Computed values

splitting of SiClN(CH3)2* into N(CH3)2* and SiCl* on the CoSi2(111) surface with silicon as the outermost layer by rev-vdW-DF2 -> N-Si separation at the saddle point for the dissociating bond 2.47 Å, ν_imag of the transition state (magnitude, slab frozen) 76 cm-1, net adsorbate charge at the transition state from Bader analysis -0.48 e, zero-point energy correction to the forward activation energy -0.04 eV
SiCl3N(CH3)2* → N(CH3)2* + SiCl3* on Si-terminated RhSi(011) (MnP-type, b < a < c) by rev-vdW-DF2 (remark: further bonds break past the saddle) -> N-Si separation at the saddle point for the dissociating bond 1.91 Å, ν_imag of the transition state (magnitude, slab frozen) 85 cm-1, net adsorbate charge at the transition state from Bader analysis -0.31 e, zero-point energy correction to the forward activation energy -0.02 eV
reaction SiN(CH3)2* → N(CH3)2* + Si* on Ru/Si-terminated CsCl-type RuSi(110) by rev-vdW-DF2 -> N-Si separation at the saddle point for the dissociating bond 2.65 Å, ν_imag of the transition state (magnitude, slab frozen) 89 cm-1, net adsorbate charge at the transition state from Bader analysis -0.16 e, zero-point energy correction to the forward activation energy -0.04 eV
dissociation of adsorbed SiN into adsorbed N and Si on Mo(110) by rev-vdW-DF2 -> N-Si separation at the saddle point for the dissociating bond 2.44 Å, ν_imag of the transition state (magnitude, slab frozen) 137 cm-1, net adsorbate charge at the transition state from Bader analysis -1.25 e, zero-point energy correction to the forward activation energy -0.03 eV
dissociation step *SiH3N(CH3)2 → *N(CH3)2 + *SiH3 on the (100) facet of CoSi terminated by both Co and Si by rev-vdW-DF2 (remark: it probably has a faster way to split) -> N-Si separation at the saddle point for the dissociating bond 2.64 Å, ν_imag of the transition state (magnitude, slab frozen) 22 cm-1, net adsorbate charge at the transition state from Bader analysis -0.38 e, zero-point energy correction to the forward activation energy -0.05 eV
dissociation of adsorbed SiI2N(CH3)2 to adsorbed N(CH3)2 and SiI2 on Si-terminated TiSi(210) (lattice constants b < c < a) by rev-vdW-DF2 (remark: the barrier may be too low, as DFT didn't follow the whole path) -> N-Si separation at the saddle point for the dissociating bond 2.93 Å, ν_imag of the transition state (magnitude, slab frozen) 62 cm-1, net adsorbate charge at the transition state from Bader analysis -1.11 e, zero-point energy correction to the forward activation energy -0.03 eV
the reaction SiFN(CH3)2* → N(CH3)2* + SiF* on Si-terminated NbSi2(10-12) by rev-vdW-DF2 (remark: the barrier may be too low, as DFT didn't follow the whole path) -> N-Si separation at the saddle point for the dissociating bond 2.57 Å, ν_imag of the transition state (magnitude, slab frozen) 85 cm-1, net adsorbate charge at the transition state from Bader analysis -0.81 e, zero-point energy correction to the forward activation energy -0.04 eV
SiH3N(CH3)2* → N(CH3)2* + SiH3* on Ni/Si-terminated NiSi(111) with 2.6 Si/nm² preadsorbed, 1.16 nm² surface supercell by rev-vdW-DF2 -> N-Si separation at the saddle point for the dissociating bond 2.02 Å, ν_imag of the transition state (magnitude, slab frozen) 207 cm-1, net adsorbate charge at the transition state from Bader analysis -0.30 e, zero-point energy correction to the forward activation energy -0.04 eV
the reaction SiCl2N(CH3)2* → N(CH3)2* + SiCl2* on Si-terminated NiSi2(111) by rev-vdW-DF2 -> N-Si separation at the saddle point for the dissociating bond 2.74 Å, ν_imag of the transition state (magnitude, slab frozen) 70 cm-1, net adsorbate charge at the transition state from Bader analysis -0.64 e, zero-point energy correction to the forward activation energy -0.02 eV
reaction [CH3][N]1[Si]2[N]([CH3])[C]12[CH3]* → cyclo[C(CH3)(NCH3)N(CH3)Si]* on Ru(10-11) by rev-vdW-DF2 (remark: further bonds break past the saddle) -> N-Si separation at the saddle point for the dissociating bond 2.21 Å, ν_imag of the transition state (magnitude, slab frozen) 72 cm-1, net adsorbate charge at the transition state from Bader analysis 0.50 e, zero-point energy correction to the forward activation energy -0.01 eV
splitting of SiH3N(CH3)2* into N(CH3)2* and SiH3* on the Mo5Si3(110) surface with silicon as the outermost layer by rev-vdW-DF2 (remark: further bonds break past the saddle) -> N-Si separation at the saddle point for the dissociating bond 2.43 Å, ν_imag of the transition state (magnitude, slab frozen) 101 cm-1, net adsorbate charge at the transition state from Bader analysis -0.67 e, zero-point energy correction to the forward activation energy 0.01 eV